Simulation summary

Q: What does r²SCAN give for the Pd_Al defect in monoclinic YAl3N4 (Cm, #8) (alloy with ordered site occupancy, 2a crystallographic site with 4 adjacent nitrogen atoms, 1.95 Å away on average) (remark: the spin is unsure)?
A: The unpaired-electron count n_unp at a net charge of +3 is 0.0, the unpaired-electron count n_unp at a net charge of +2 is 1, the unpaired-electron count n_unp at a net charge of 0 is 1, the unpaired-electron count n_unp at a net charge of -2 is 1, the unpaired-electron count n_unp at a net charge of -3 is 0.0 and the on-site magnetic moment of Pd in the +2 charge state, integrated over the PAW sphere is 0.20 μB.

Task: estimate the r²SCAN result for the Sn_Al defect in cubic ordered In0.25Al0.75As (P-43m, #215) (ordered alloy).
Answer: unpaired-electron count n_unp at a net charge of +1 0.0 and unpaired-electron count n_unp at a net charge of 0 1